When InTe (indium monotelluride) (R3m) is calculated with r2SCAN, the density-of-states mass of the holes is 0.532 mₑ, the holes' distance to the next band at their edge is 0.98 eV and the mean mass of the heavier carrier is 0.31 mₑ.
When Sm3TaO7 (Ama2) is calculated with r²SCAN, for one domain at 0 K, the size of the longitudinal piezoelectric coefficient d along c is 38.6 pC/N.
When Th₂Zr₃B₁₀ (P6/mmm) is calculated with r2SCAN, the phonon-limited resistivity at 300 K along the best direction in r2SCAN is 9.80 μΩ cm, the ratio of the highest to the lowest resistivity by direction in r2SCAN is 1.35, the phonon-limited resistivity at 77 K by Ziman's formula in r2SCAN is 0.92 μΩ cm, the rise of the phonon-limited resistivity with temperature at 300 K in r2SCAN is 0.481 % per K, the Drude lifetime of the electrons at 300 K is 45.4 fs and the plasma energy in r2SCAN is 3.17 eV.
We ran r2SCAN on Na2PtTe2 (Cmc21) and found that its density is 6.00 g/cm³, its energy above competing phases is 10 meV/atom and its cohesive energy is 3.30 eV/atom.
We ran PBEsol on Sr₃CdZn₅O₉ (Cc) and found that its density is 5.39 g/cm³.
When Pd₅Tl₂Se₂ (P4/mmm) is calculated with r2SCAN, the resistivity at 300 K is 70.2 μΩ cm.
We ran r²SCAN, quasi-harmonic to first order on Li₅NdB₁₆O₂₈ (P1) and found that its mean linear thermal expansion at 300 K by r2SCAN is 7.6 10⁻⁶/K, its mean linear thermal expansion from 300 to 1000 K by r2SCAN is 9.7 10⁻⁶/K, its mean Grüneisen parameter at 300 K by r2SCAN is 0.52 and its thermal pressure coefficient at 300 K by r2SCAN is 1.17 MPa/K.
We ran r2SCAN on Mg3CuAl3Si2 (P-6) and found that its energy of formation is -0.05 eV per atom.